Simulation summary

Q: What does r²SCAN give for a Σ19(116) grain boundary in Mo with O in hole 1?
A: The excess volume per unit grain boundary area is 0.387 angstrom and the specific GB resistivity γ is 0.929 fΩ m².

Task: estimate the HSE06 (VASP, on relaxed structures, arrangements: 3) result for As migration along the Si⁰–Si²⁺–O path at the Si(001)/SiO2 interface under -1.2% strain (model A, entry 32, Si–Si distance 2.36 Å, Si–O–Si angle 142°).
Answer: site energy difference (final site minus initial site) 0.280 eV

Task: estimate the r²SCAN (VASP, unrelaxed, cells: 2) result for B for Si in plane 2 (site 5, with 4 Si as neighbours) at a contact of amorphous Ti0.50Si0.50 on Si, wide sample 6.
Answer: dopant segregation energy referenced to the bulk -0.65 eV and electron barrier height shift 0.150 eV

Task: estimate the HSE06 (VASP, on relaxed structures) result for O hopping along O-Si⁴⁺-O in amorphous SiO2, model A (around 1: Si-O-Si 119° and 138°).
Answer: migration energy 1.51 eV

Q: What does HSE06 (VASP, on relaxed structures, arrangements: 3, test path: True) give for Si hopping along Si⁰-Ge(for Si¹⁺)-O at a Si(110)/SiO2 interface, model B (entry 28: Si-Si 2.34 Å, Si-O-Si 133°)?
A: The migration energy is 0.88 eV.

Task: estimate the HSE06 (CP2K, on a learned potential's structure) result for F migration along Si²⁺–O–Si³⁺ at the Si(110)/SiO2 interface in charge state -1 (model C, across site 11, Si–O–Si angle 135°).
Answer: migration energy 0 eV

Q: What does HSE06 give for Te hopping along O-Si⁴⁺-O in amorphous SiO2, model A (around 1: Si-O-Si 119° and 138°)?
A: The formation energy E_f relative to the atom in bulk crystalline Si is 1.59 eV.

Q: What does PET-MAD (a learned potential) give for the C-doped Cu Σ11(113) grain boundary (interstitial site 1, 3-fold cell)?
A: The segregation energy per defect is -0.69 eV and the excess volume per unit grain boundary area is 0.216 angstrom.

Task: estimate the BEEF-vdW (Quantum ESPRESSO) result for O2 on 3/4 ML O/Rh(111).
Answer: O2 dissociation energy barrier ΔE‡ 1.17 eV, dissociative adsorption energy of O2 -0.59 eV and electron work function prior to the arrival of O2 6.85 eV

Q: What does r²SCAN give for gallium replacing silicon at site 1 (surrounded by 2 Ge and 2 Si) in atomic layer 2 of sample 3 of an amorphous Ti0.33(Si,Ge)0.67 contact on Si0.5Ge0.5?
A: The change in volume relative to the undoped structure is 1.58 Å³, the post-dopant-removal residual energy is 0.00088 eV and the magnitude of the residual volume change after removing the dopant is 0.27 Å³.

Task: estimate the HSE06 + SOC result for boron replacing silicon at site 1 (surrounded by 1 Ge and 3 Si) in atomic layer 2 of sample 13 of an amorphous Ti0.50(Si,Ge)0.50 contact on Si0.5Ge0.5.
Answer: dopant segregation energy referenced to the bulk -0.43 eV and electron barrier height shift 0.160 eV

Task: estimate the r²SCAN (our DFT code, on a learned potential's structure, mesh ang: 32) result for a Σ17(410) grain boundary in Cu with S in hole 1 and O for its roomy atom.
Answer: segregation energy per defect -0.96 eV and grain boundary formation energy -0.17 J m-2